Computed values

DFT-PBEsol predicts that C1 N1 Ti1 W1 in R3m has a density of states within about 0.2 eV of the Fermi level of 0.341 states/eV per atom and a mean Fermi velocity of 6.193 10⁵ m/s. revPBE gives Si1 Ta1 in P6₃/mmc a density of states within about 0.2 eV of the Fermi level of 0.451 states/eV per atom and a mean Fermi velocity of 5.520 10⁵ m/s. DFT-PBEsol gives TiRuO4 in Cmmm (+1.2% shear strain between [001] and [010]) a density of states within about 0.2 eV of the Fermi level of 0.689 states/eV per atom, an energy relative to the unstrained cell of 0.489 meV/atom and a shear stress of 1.233 GPa. DFT-r2SCAN gives S3 Se1 Sn1 V1 in P3m1 a density of states within about 0.2 eV of the Fermi level of 0.247 states/eV per atom, a spin polarisation near the Fermi level of 87.20 % and a largest spin moment on one atom of 1.337 μB. DFT-PBEsol predicts that Bi1 In1 Ni2 in Pmn2₁ (+2.4% uniaxial strain along [010]) has a density of states within about 0.2 eV of the Fermi level of 0.611 states/eV per atom, an energy relative to the unstrained cell of 1.738 meV/atom and a uniaxial stress, positive in tension of 1.437 GPa. DFT-PBEsol gives Ga1 Zn5 in P6̄m2 (-1.5% uniaxial strain along [1-100]) (remark: doubtful: the k-mesh, or the interpolation on it, may be too coarse) a density of states within about 0.2 eV of the Fermi level of 0.262 states/eV per atom. DFT-PBEsol gives orthorhombic PtSi in Pnma (+2% biaxial strain in the (001) plane) a density of states within about 0.2 eV of the Fermi level of 0.241 states/eV per atom. DFT-r2SCAN predicts that Mn1 O3 Pb1 in R3̄c (at 2.5 GPa) has a density of states within about 0.2 eV of the Fermi level of 0.258 states/eV per atom, a spin polarisation near the Fermi level of 84.38 % and a largest spin moment on one atom of 3.013 μB. rSCAN predicts that Nb1 Si4 Ta1 Zr2 in P2/m (+2% biaxial strain in the (100) plane) has a density of states within about 0.2 eV of the Fermi level of 0.549 states/eV per atom. DFT-PBE predicts that Au2 Li1 Na1 in P4/mmm (at 2 GPa) has a density of states within about 0.2 eV of the Fermi level of 0.267 states/eV per atom. DFT-PBEsol predicts that C1 Hf1 N1 Nb1 in P3m1 has a density of states within about 0.2 eV of the Fermi level of 0.173 states/eV per atom and a mean Fermi velocity of 4.793 10⁵ m/s. DFT-PBE gives Cd4 Pt1 Rh1 in I4/mmm (remark: doubtful: the k-mesh, or the interpolation on it, may be too coarse) a density of states within about 0.2 eV of the Fermi level of 0.353 states/eV per atom. DFT-PBEsol gives Ni1 Pd1 in R3̄m a density of states within about 0.2 eV of the Fermi level of 1.570 states/eV per atom, a mean Fermi velocity of 2.955 10⁵ m/s, a spin polarisation near the Fermi level of -76.55 % and a largest spin moment on one atom of 0.850 μB. optB88-vdW predicts that Sn1 Th2 in I4/mcm has a density of states within about 0.2 eV of the Fermi level of 0.806 states/eV per atom. revTPSS predicts that Ir2 Ni1 Pt1 Si4 in Pm (+2.4% biaxial strain in the (100) plane) has a density of states within about 0.2 eV of the Fermi level of 0.166 states/eV per atom. DFT-PBEsol gives Co1 Ru1 Si2 in P2₁ (+3.6% shear strain between [010] and [100]) a density of states within about 0.2 eV of the Fermi level of 0.636 states/eV per atom, a spin polarisation near the Fermi level of -10.56 %, a largest spin moment on one atom of 0.508 μB, an energy relative to the unstrained cell of 5.667 meV/atom and a shear stress of 4.121 GPa.